LDA run on sodium chloride Na2Cl3 (No. 167) finished: lattice constant a = 7.305 Å, lattice constant c = 14.01 Å, density = 2.344 g/cm³, mean distance to the nearest neighbour = 2.692 Å
PBE run on ordered Ta0.5Nb0.5As0.5Sb0.5 (No. 44), under 7.5 GPa finished: lattice constant a = 3.593 Å, lattice constant b = 3.504 Å, lattice constant c = 11.82 Å, density = 10.51 g/cm³, mean distance to the nearest neighbour = 2.636 Å, mean distance from the Sb site to its 6 nearest neighbours = 2.740 Å
PBEsol run on intermetallic Mn2PtGa (No. 47), [010] axis strained uniaxially by -1% finished: lattice constant a = 2.756 Å, lattice constant b = 3.717 Å, lattice constant c = 5.274 Å, density = 11.52 g/cm³, mean distance to the nearest neighbour = 2.630 Å, shortest distance from Mn to its first shell of neighbours = 2.622 Å
PBEsol run on lanthanum manganese hafnium oxide La2MnHfO6 (No. 123) finished: lattice constant a = 3.999 Å, lattice constant c = 7.896 Å, density = 7.987 g/cm³, mean distance to the nearest neighbour = 2.099 Å, shortest distance from Hf to its first shell of neighbours = 1.999 Å, longest distance from Hf to its first shell of neighbours = 2.040 Å
PBE run on tantalum oxide Ta2O5 (No. 65), [100] axis strained uniaxially by +1.5% finished: lattice constant a = 3.929 Å, lattice constant b = 13.05 Å, lattice constant c = 3.889 Å, density = 7.363 g/cm³, mean distance to the nearest neighbour = 1.955 Å, shortest distance from O to its first shell of neighbours = 1.915 Å [expt.: unstrained Ta2O5 (orthorhombic): density = 8.27 g/cm³]
PBE+U run on cesium rubidium iron oxide CsRb4Fe3O6 (No. 122) finished: lattice constant a = 8.828 Å, lattice constant c = 15.34 Å
PBE run on ordered ZrS0.5SeTe0.5, atomically thin sheet finished: lattice constant a = 3.796 Å, lattice constant b = 6.587 Å, mean distance to the nearest neighbour = 2.663 Å, height between the outermost atoms = 3.492 Å
PBEsol run on ordered TaAs0.5P0.5 (No. 44), +1.6% equibiaxial strain in (100) finished: lattice constant a = 3.307 Å, lattice constant b = 3.444 Å, lattice constant c = 11.64 Å, density = 11.72 g/cm³, mean distance to the nearest neighbour = 2.548 Å, shortest distance from Ta to its first shell of neighbours = 2.518 Å
rev-vdW-DF2 run on ordered W0.5Mo0.5Te2 (No. 187), +1.5% equibiaxial strain in (0001) finished: lattice constant a = 3.603 Å, lattice constant c = 14.00 Å, density = 8.338 g/cm³, mean distance to the nearest neighbour = 2.751 Å, shortest distance from Mo to its first shell of neighbours = 2.749 Å, longest distance from Mo to its first shell of neighbours = 2.749 Å
LDA run on lanthanum cadmium sulfide La2CdS4 (No. 227), under 1.5 GPa finished: lattice constant a = 11.43 Å, density = 4.611 g/cm³, mean distance to the nearest neighbour = 2.616 Å, mean distance from the La site to its 6 nearest neighbours = 2.825 Å [expt.: La2CdS4 (Th3P4 type, I-43d) at ambient pressure: density = 5.19 g/cm³ (calculated from X-ray cell)]
PBEsol run on ordered SrZr0.5Ti0.5O3 (No. 87) finished: lattice constant a = 5.618 Å, lattice constant c = 8.085 Å, density = 5.340 g/cm³, mean distance to the nearest neighbour = 2.099 Å, shortest distance from Ti to another atom = 1.960 Å
r²SCAN run on intermetallic Zr4Al3 (No. 191), +2.4% equibiaxial strain in (0001) finished: lattice constant a = 5.570 Å, lattice constant c = 5.316 Å, density = 5.183 g/cm³, mean distance to the nearest neighbour = 2.811 Å, shortest distance from Zr to its first shell of neighbours = 2.556 Å, longest distance from Zr to its first shell of neighbours = 3.460 Å [expt.: unstrained Zr4Al3 (P6/mmm): density = 5.3 g/cm³; unstrained Zr4Al3 (Z, P6/mmm): a = 5.433, c = 5.39 Å]
r²SCAN run on scandium indium yttrium nitride ScIn2YN4 (No. 156) finished: lattice constant a = 3.652 Å, lattice constant c = 10.96 Å, density = 5.502 g/cm³, mean distance to the nearest neighbour = 2.153 Å, shortest distance from In to its first shell of neighbours = 2.183 Å, longest distance from In to its first shell of neighbours = 2.200 Å
PBEsol run on TiSi5C6 (No. 156), [11-20] axis strained uniaxially by -1% finished: lattice constant a = 3.110 Å, lattice constant c = 15.47 Å, density = 3.357 g/cm³, mean distance to the nearest neighbour = 1.896 Å, shortest distance from Ti to its first shell of neighbours = 1.974 Å, longest distance from Ti to its first shell of neighbours = 2.060 Å
r²SCAN run on ordered Ta0.5Nb0.5W2.5Mo0.5 (No. 160), +0.8% equibiaxial strain in (0001) finished: lattice constant a = 4.561 Å, lattice constant c = 21.98 Å, density = 16.21 g/cm³, mean distance to the nearest neighbour = 2.720 Å, shortest distance from Nb to its first shell of neighbours = 2.743 Å, longest distance from Nb to its first shell of neighbours = 2.806 Å
PBE run on Co3In6Al3Ge (P63/mmc) finished: lattice constant a = 8.093 Å, lattice constant c = 8.250 Å
PBEsol run on ordered Mg0.625Zn0.375O (No. 160), -2.25% equibiaxial strain in (0001) finished: lattice constant a = 2.929 Å, lattice constant c = 59.27 Å, density = 5.040 g/cm³, mean distance to the nearest neighbour = 2.087 Å, shortest distance from Mg to its first shell of neighbours = 2.073 Å, longest distance from Mg to its first shell of neighbours = 2.088 Å
PBE+U run on YCrSi2O7 (No. 67) finished: lattice constant a = 7.732 Å, lattice constant b = 13.49 Å, lattice constant c = 4.569 Å
PBE run on intermetallic Sm8NiZn3 (No. 186) finished: lattice constant a = 10.26 Å, lattice constant c = 7.023 Å
PBE run on cobalt hafnium silicide Co4Hf4Si7 (No. 139), -1% equibiaxial strain in (001) finished: lattice constant a = 12.73 Å, lattice constant c = 5.069 Å, density = 9.274 g/cm³, mean distance to the nearest neighbour = 2.453 Å, shortest distance from Si to its first shell of neighbours = 2.342 Å, longest distance from Si to its first shell of neighbours = 2.795 Å [expt.: unstrained Co4Hf4Si7 (Co4Zr4Ge7 type, I4/mmm): a = 12.73, c = 5.02 Å]
LDA run on ordered IrAuGa1.5Al1.5 (No. 6), [001] axis strained uniaxially by +0.8% finished: lattice constant a = 5.170 Å, lattice constant b = 4.216 Å, lattice constant c = 7.411 Å, density = 10.99 g/cm³, mean distance to the nearest neighbour = 2.510 Å, shortest distance from Au to its first shell of neighbours = 2.469 Å
PBEsol run on ordered Fe3Ga0.5In0.5 (No. 123), under 10 GPa finished: lattice constant a = 3.668 Å, lattice constant c = 7.106 Å, density = 9.026 g/cm³, mean distance to the nearest neighbour = 2.519 Å, mean distance from the In site to its 12 nearest neighbours = 2.607 Å
PBEsol run on Hg3Zn2SeTe4 (R3m), -1.5% biaxial strain in the (0001) plane finished: lattice constant a = 4.353 Å, lattice constant c = 55.03 Å, density = 7.292 g/cm³, mean distance to the nearest neighbour = 2.662 Å, shortest distance from Te to its first shell of neighbours = 2.614 Å, longest distance from Te to its first shell of neighbours = 2.778 Å
PBE run on intermetallic Ru2PtCuAl2 (No. 99) (remark: not the ground state) finished: lattice constant a = 2.954 Å, lattice constant c = 9.483 Å, density = 10.33 g/cm³, mean distance to the nearest neighbour = 2.576 Å